{"compound": "RuIr4Ni", "space_group": "Amm2", "method": "vdW-DF", "mean density of states in a window of roughly ±0.2 eV centred on EF [states/eV per atom]": 1.310}
{"compound": "LaYO3", "space_group": "P-6m2", "method": "r2SCAN", "average electron effective mass [mₑ]": 0.55}
{"compound": "ZnMg4Se2Te3", "space_group": "C2/m", "method": "PBEsol", "average electron effective mass [mₑ]": 0.22}
{"compound": "CeZnIn", "space_group": "P63/mmc, no. 194", "system": "+2.25% biaxial strain in the (11-20) plane", "method": "HSEsol", "remark": "doubtful: the cells may be in different spin or electronic states, so their differences needn't come from the stated change", "mean density of states in a window of roughly ±0.2 eV centred on EF [states/eV per atom]": 0.404, "DOS spin polarization near EF [%]": -3.32, "highest spin moment of any atom [μB]": 1.168}